Simulation summary

Ru [P63/mmc], cleavage through a sheet of Ta on Ru sites in the (0001) plane, 15.79 Ta per nm² or 1 per primitive cell of the plane, neutral cell, cut between atomic planes 2.13 Å apart, with Ta on the relaxed surface after cleaving / DFT (r2SCAN) (remark: may be of another magnetic state) / E_vac − EF (of the face with Ta) 5.39 eV
short-circuited TiB2(0001)/HfO2(001)/TiB2(0001) capacitor with a polar Pca2_1 film and Ti-terminated electrodes, 8-cation-layer monodomain film, abrupt interfaces, AlB2-type TiB2 electrodes strained to match, cubic fluorite as the polarization reference / PBEsol on r2SCAN+rVV10 geometries (remark: the same calculation in r2SCAN+rVV10 missed its lab check; includes any change in the interface's bonding) / change in electron Schottky barrier height on polarization reversal (P away from minus toward the electrode) 0.33 eV
wurtzite GaN [P63mc], Ca on Ga's site next to Mn on Ga's site, net spin 3 μB at charge 0 and 4 μB at charge -1 / DD-r2SCAN (remark: such values missed their lab check) / vertical PL energy, conduction band electron captured by the defect at q = 0 1.48 eV / vertical photoionization energy for electron emission from charge state -1 2.80 eV / vertical photoluminescence energy for hole capture at charge -1 0.89 eV / E_opt (vertical), hole photoionization to the valence band from charge 0 2.21 eV
m-hafnia, In_{Hf}-In_{Hf} complex, minimum-energy configuration at every charge state / hybrid DFT (HSE06) (remark: not checked against measurements) / minimum principal component of the elastic dipole tensor for q = 0 (positive = expansive) 1.5 eV / median of the three elastic dipole tensor eigenvalues for the defect with charge 0 (positive when the crystal tends to expand) 8.6 eV / elastic dipole tensor, max. principal value (q = 0, > 0 for expansion) 14.6 eV
alpha-quartz silicon dioxide, Li_{i}-Sn_{Si} complex, q = 0, S = 1/2, approximately C1 symmetry / DD-PBE0 on HSE06 geometries / total spin-up minus spin-down population of the Li atoms 0.00 electrons / total spin-up minus spin-down population of the O atoms 0.51 electrons / total spin-up minus spin-down population of the Si atoms 0.01 electrons / total spin-up minus spin-down population of the Sn atoms 0.49 electrons
monoclinic zirconium dioxide, Y_{Zr}-N_{O} complex, net charge +1, electron spin 1/2, host O site with 3 bonds to Zr averaging 2.09 Å, symmetry close to C1 / DD-PBE0 on HSE06 geometries / total spin-up minus spin-down population of the N atoms 0.77 electrons / total spin-up minus spin-down population of the O atoms 0.22 electrons / total spin-up minus spin-down population of the Y atoms 0.00 electrons / total spin-up minus spin-down population of the Zr atoms 0.01 electrons
a-InGaO (In:Ga = 3:1), O vacancy holding two H (charge +2) / DFT (r2SCAN) (remark: not checked against measurements; a learned potential made the glass; without the cell's charged background, about 0.2 eV higher per unit of positive charge; with the core hole its sign may differ; some sites include a lasting rearrangement of the glass) / O 1s core-level shift ΔEB in the initial-state approximation, averaged over O within 4 Å of the defect excluding hydroxyl groups and referenced to those atoms without the defect (mean value for 8 sites) 0.18 eV / defect-induced change in the average initial-state 1s binding energy of the same non-hydroxyl oxygen atoms within 4 Å of the defect (minimum across 8 sites) 0.08 eV / initial-state O 1s BE shift (avg. over non-OH O within 4 Å of the defect vs. same atoms without it, max. of 8 sites) 0.27 eV
polar orthorhombic (Pca21) HfO2 with Si on 6.25% of the cation sites and Sn on 6.25% of the cation sites, 0 GPa, one Hf28Si2Sn2O64 quasirandom supercell, spatially uniform +P to −P switching, tetragonal pathway / DFT (PBEsol) (remark: the same calculation in r2SCAN+rVV10 missed its lab check; the polar phase is strongly distorted; the tetragonal structure is distorted; real films switch at far lower fields) / intrinsic coercive field from the maximum slope of the switching path, forward 12.5 MV/cm / intrinsic Ec from the steepest slope of the path (backward) 10.0 MV/cm
gas-phase abstraction Ir(acac)3 + H → Ir(CH3C(O)CHC(CH2)O)(acac)2 + H2, acac: acetylacetonate / transition-state theory with Eckart tunneling on PW6B95-D3(BJ)//ωB97X-D3(BJ) (remark: not checked against measurements) / log₁₀ of the rate coefficient in cm³ molecule⁻¹ s⁻¹ at 100 °C in the high-pressure limit -12.8 / log₁₀ of the rate coefficient in cm³ molecule⁻¹ s⁻¹ at 200 °C in the high-pressure limit -12.3 / log₁₀ of the rate coefficient in cm³ molecule⁻¹ s⁻¹ at 300 °C in the high-pressure limit -11.9 / log₁₀ of the rate coefficient in cm³ molecule⁻¹ s⁻¹ at 400 °C in the high-pressure limit -11.6
SiCl2I2(a) → SiClI2(a) + Cl(a) on the Si-terminated (110) face of Mo5Si3 / harmonic transition-state theory on RPBE//rev-vdW-DF2 (remark: DFT didn't follow the whole path) / log10 of the reverse rate constant in s⁻¹ at 300 °C, per site at unit coverages 3.8 / log10 γ at 300 °C, γ = reaction probability per gas-surface collision -8.9
HfSiO4 [I41/amd], P on Si's site next to Si on Hf's site, charge 0, spin 1/2, about C1 symmetry, nucleus: O with 1 Si at 1.59 Å and 1 Hf at 2.07 Å, 2.33 Å from the atom with the most spin / DD-PBE0 on HSE06 geometries / isotropic ¹⁷O HFCC -21.3 MHz / ¹⁷O dipolar hyperfine coupling T (A∥ = a_iso + 2T) -4.75 MHz / ¹⁷O quadrupole coupling constant -2.85 MHz / spin density integrated over the atom's Voronoi cell 0.032 electrons
amorphous In-Ga oxide (In:Ga = 1:5), Ga atom (neighbours O at 1.86, 1.91, 2.06 and 2.12 Å; H at 1.58 Å; nearest metal Ga at 3.17 Å; 1.58 Å from the defect) at an O vacancy holding one H (charge -1; as H on metal; the missing O was bonded to 3 Ga; nearest metals Ga at 1.6 Å, Ga at 1.8 Å, Ga at 2.5 Å, Ga at 3.4 Å and Ga at 3.6 Å) / DFT (r2SCAN) (remark: not checked against measurements; a learned potential made the glass; metals trap two of the electrons, and in HSE06 such forms are almost never as stable as charge +1; without the cell's charged background, about 0.2 eV higher per unit of positive charge; with the core hole its sign may differ) / initial-state ΔBE(Ga 1s) vs. the Ga mean in the defect-free film 0.33 eV / initial-state Ga 1s core-level binding energy shift relative to the same atom in the defect-free structure -0.04 eV
cristobalite-like germanium diselenide [I-42d], point defect Ni_{i}, Δμi = 0 for all elements, relative to the elemental phases / r2SCAN+rVV10 with HSE06 band edges (remark: a lower state may be missing; not checked against measurements) / formation energy for EF in the middle of the band gap 0.47 eV / lowest-formation-energy charge state at midgap 1 e
β-Si3N4(0001) slab terminated by 6.0 NH2 and 6.0 NH per square nanometer of surface, C atom (in a molecule with no bond to the surface; bonded to H, 2 C and Ru; one of 8 alike) of intact adsorbed Ru(EtCp)2, areal coverage of 0.67 per square nanometer / PBEsol ΔSCF on r2SCAN+rVV10 geometries (remark: not checked against measurements) / core-level C 1s binding-energy shift (relative to C bonded to H, 2 C and Ru in gaseous Ru(EtCp)2, a mean over 8 such atoms) -0.83 eV
ordered Hf0.5Zr0.5O2 [Pc], point defect Sc_{Hf}, polar orthorhombic phase, Hf and Zr in alternate (001) planes, charge +1, spin 1, about C1 symmetry, nucleus: Sc with 7 O at 2.08 to 2.25 Å, part of the defect, 2.15 Å from the atom with the most spin / hybrid DFT (HSE06) (remark: not checked against measurements; a lower, rearranged state exists; the sign means little, as η is near 1) / CQ(⁴⁵Sc) 13.3 MHz / electric field gradient asymmetry parameter 0.98
amorphous phase of In-Ga-Zn-O with 1:2:1 cation stoichiometry, In atom (bonded to 4 O; to 5 O without the defect; 3.40 Å from the defect) at an O vacancy (charge 0; the missing O was bonded to 1 In, 1 Ga and 1 Zn; nearest metals In at 1.3 Å, Ga at 1.7 Å, Zn at 3.2 Å, In at 3.4 Å and Zn at 3.5 Å) / LAK on r2SCAN geometries (remark: such values missed their lab check, which had only other elements; a learned potential made the glass; includes a lasting rearrangement of the glass) / quadrupole coupling constant C_Q of ¹¹⁵In -207 MHz
amorphous phase of In-Ga-Zn-O with 10:1:1 cation stoichiometry, In atom (bonded to 5 O; to 6 O without the defect; 2.28 Å from the defect) at an O vacancy (charge +2; the missing O was bonded to 2 In and 1 Zn; nearest metals Zn at 2.2 Å, In at 2.3 Å, In at 2.9 Å, Ga at 3.0 Å and In at 3.6 Å) / DFT (r2SCAN) (remark: not checked against measurements; a learned potential made the glass; without the cell's charged background, about 0.2 eV higher per unit of positive charge; with the core hole its sign may differ) / initial-state ΔBE(In 1s) vs. the In mean in the defect-free film 0.12 eV / initial-state In 1s core-level binding energy shift relative to the same atom in the defect-free structure 0.13 eV
hydroxylated (111) surface of bixbyite-type In2O3 with a bridging OH coverage of 3.4 nm⁻², surface In atom (bonded to 5 O, and to O of the adsorbate; 1.3 Å below the adsorbate-free surface's top heavy atom; one of 3 alike) beside the adsorbed product of the step OH* + H2O2 → OOH* + H2O, areal coverage of 0.56 per square nanometer / HSE06 ΔSCF on r2SCAN+rVV10 geometries (remark: its calibration, in a metal, may not carry over; the product may have lower forms) / In 3d5/2 BE (vs. E_vac of the adsorbate-free surface, one-point calibration to experiment) 448.73 eV
amorphous In-Ga-Zn oxide (In:Ga:Zn = 2:3:1), O atom (neighbours Ga at 1.86 Å (which has 4 O), Ga at 2.09 Å (6 O), In at 2.22 Å (5 O), In at 2.33 Å (5 O); 3.44 Å from the defect) at an O vacancy holding one H (charge -1; as H on metal; the missing O was bonded to 2 In and 2 Ga; nearest metals Ga at 1.8 Å, In at 2.4 Å, Ga at 2.5 Å, In at 3.1 Å and In at 3.3 Å) / HSE06 ΔSCF on r2SCAN geometries (remark: not checked against measurements; a learned potential made the glass; it may ionize in a larger cell; metals trap two of the electrons, and in HSE06 such forms are almost never as stable as charge +1; without the cell's charged background, about 0.2 eV higher per unit of positive charge) / O 1s BE shift vs. mean O BE of the defect-free film 0.11 eV
a-GaZnO (Ga:Zn = 5:1), Ga atom (bonded to 5 O; to 6 O without the defect; 3.87 Å from the defect) at an O vacancy holding two H (charge +2; as one H on metal and a hydroxyl; the missing O was bonded to 3 Ga; nearest metals Ga at 1.8 Å, Ga at 1.8 Å, Ga at 2.5 Å, Ga at 3.3 Å and Ga at 3.4 Å) / DFT (r2SCAN) (remark: such values missed their lab check; a learned potential made the glass) / ⁷¹Ga QCC (C_Q) 25.5 MHz / quadrupolar asymmetry parameter ηQ 0.72
germanium at the coincidence-lattice interface between Ru(0001) and the O-terminated (0001) face of α-quartz SiO2, interfacial solute density of one atom per 0.82 nm², 13:4 surface cells in coincidence at 13.9°, SiO2 side strained by -0.9% and -0.9% / RPBE (remark: the same calculation in r2SCAN missed its lab check; an idealized interface, with no sites tried inside the SiO2; the fracture surfaces are metastable; the bare oxygen-rich face may have a lower form) / solute-induced change in the work of separation per solute atom in the Rice-Wang model, solute on the Ru side after fracture (negative = embrittling) -0.51 eV
nickel monoaluminide [Pm-3m], C atom adsorption on the (110) surface, C at the step of the unreconstructed (5 4 -1) vicinal (step line [1-11], 10.5 Å terraces, 9.9 Å of step per C), neighbours 1 edge Ni, 1 terrace Ni, 1 foot Ni and 1 foot Al / DFT (PBEsol) (remark: not checked against measurements; on a coarse k-mesh; may be a saddle) / relative energy ΔE with respect to the preferred site at the step 0.29 eV
MoO2F2(ads) → MoO2F(ads) + F(ads) on Mo(110) at a C2H5 precoverage of 3.6 nm⁻², A = 1.12 nm² / harmonic transition-state theory on RPBE//rev-vdW-DF2 (remark: may be too fast, as any rise to the separated fragments isn't counted) / log10(kf/s⁻¹) at 200 °C 7.5 / log10(kf/s⁻¹) at 300 °C 8.5 / log10(kf/s⁻¹) at 400 °C 9.2 / log10 of the reactive sticking probability at 300 °C, assuming no blocking by the layer 0.0
In on Al's site near the interface of Al2O3 on As-terminated In0.5Ga0.5As(001), 0.2 Å into the amorphous Al2O3 from interface 1, the upper As-terminated (001) face of In0.5Ga0.5As against Al2O3, at a site bonded to 1 As + 4 O / hybrid DFT (HSE06) (remark: one site in one model) / total spin moment in charge state -1 1 μB / minimum bond length at the In atom (In–O bond), charge state -1 2.114 Å / atomic charge of In in the intrinsic atomic orbital basis, charge state -1 0.62 e / maximum Hirshfeld spin moment on a single atom (As), charge state -1 0.30 μB
zinc-blende Si0.5Ge0.5, V_{Ge}-V_{Ge} complex, atomically ordered alloy, net magnetization 1 μB/cell (q = -1), 0 μB/cell (q = -2) / HISS (remark: the same atoms are lower as another defect; such values missed their lab check) / vertical PL energy, conduction band electron captured by the defect at q = -1 0.16 eV / vertical photoionization energy for electron emission from charge state -2 0.67 eV / vertical photoluminescence energy for hole capture at charge -2 0.68 eV / E_opt (vertical), hole photoionization to the valence band from charge -1 1.19 eV
amorphous phase of In-Ga-Zn-O with 3:1:2 cation stoichiometry, O atom (bonded to 2 In, 1 Ga and 1 Zn; 2.83 Å from the defect) at interstitial H (charge -1; as a hydroxyl; nearest metals Ga at 2.3 Å, In at 2.6 Å, In at 2.8 Å, In at 2.8 Å and Ga at 3.0 Å) / DFT (r2SCAN) (remark: not checked against measurements; a learned potential made the glass; it may ionize in a larger cell; metals trap two of the electrons, and in HSE06 such forms are almost never as stable as charge +1; without the cell's charged background, about 0.2 eV higher per unit of positive charge; with the core hole its sign may differ) / initial-state ΔBE(O 1s) vs. the O mean in the defect-free film 0.28 eV / initial-state O 1s core-level binding energy shift relative to the same atom in the defect-free structure 0.01 eV
wurtzite aluminum nitride, Zn_{Al}-Be_{Al} complex, charge +1, spin 3/2, about Cs symmetry, nucleus: Zn with 4 N at 1.91 to 2.17 Å, part of the defect, 5.13 Å from the atom with the most spin / hybrid DFT (HSE06) (remark: a lower, rearranged state exists; a state with opposed spins is lower; the ground state is unsure) / ⁶⁷Zn quadrupolar coupling constant CQ -45.0 MHz / electric field gradient asymmetry parameter 0.59 / spin density integrated over the atom's Voronoi cell 0.103 electrons / s contribution to the site's PAW-sphere spin magnetisation -0.030 electrons / l = 1 component of the spin population in the atom's PAW sphere 0.053 electrons / d contribution to the site's PAW-sphere spin magnetisation 0.090 electrons
uncovered (110) surface of SnO2 with the rutile structure, ordered monolayer of the alcohol C4H10O (R-OH → RO* + H*, R = butyl, H* on a surface anion), 2-molecule cell, 4.66 molecules/nm² / optB88-vdW on rev-vdW-DF2 geometries (remark: not checked against measurements; sensitive to the slab's thickness; protons moved, so the layer isn't quite the equation's product) / ΔE_rxn per molecule (vs uncoated surface + gas, negative if favourable) -1.88 eV
bare, unpassivated (100) TiN, surface Ti atom (bonded to 5 N, and to Zn of the adsorbate; 0.1 Å below the adsorbate-free surface's top heavy atom) beside the adsorbed product of the step ZnEt* → Zn* + Et* (earlier: ZnEt2 dissociates at its bond to Et), areal coverage of 0.86 per square nanometer / r2SCAN ΔSCF on r2SCAN+rVV10 geometries (remark: its lab check passed, but had no case like this; its calibration, in a metal, may not carry over; the product may have lower forms) / EB(Ti 2p3/2) (EF = 0, calibrated to one experimental line) 454.78 eV
amorphous phase of In-Ga-Zn-O with 3:1:1 cation stoichiometry, O atom (bonded to 3 In and 1 Zn; 2.95 Å from the defect) at interstitial H (charge -1; as a hydroxyl; nearest metals Zn at 2.5 Å, Ga at 2.7 Å, In at 2.7 Å, Zn at 2.7 Å and In at 2.9 Å) / LAK on r2SCAN geometries (remark: such values missed their lab check; a learned potential made the glass; it may ionize in a larger cell; metals trap two of the electrons, and in HSE06 such forms are almost never as stable as charge +1) / C_Q(¹⁷O) -2.10 MHz
hexagonal lanthana, point defect Co_{La}, spin-polarized, total moment 6 μB at charge state +2 and 5 μB at charge state +1 / DD-r2SCAN (remark: the same atoms are lower as another defect; the spin is unsure; the host also self-traps holes; such barriers missed their lab check, and real ones can be far lower) / non-radiative hole-capture barrier by Marcus theory, starting from charge state +1 0.00 eV
free-standing wurtzite (P6_3mc) ZnO(0001) slab with 7 cation layers, 2×2 cell, 2 OH⁻ on the positive face and 2 H⁺ on the negative face, 1 Ca substituting Zn per 36 Å² cell, dopants in the middle layers / r2SCAN on r2SCAN+rVV10 geometries (remark: not checked against measurements; sensitive to the arrangement of H; its sign can depend on which middle layer the dopants took) / Δ[E_vac(+P face) − E_vac(−P face)] on doping -0.19 eV